The (11-20) surface plane of ZnTe (zinc telluride) (P6₄22) (7.8 Å film) was studied in PBE, where its electron affinity χ equals 3.74 eV. When ZnTe (cubic, F-43m) is measured, the electron affinity is 3.53 eV (298 K).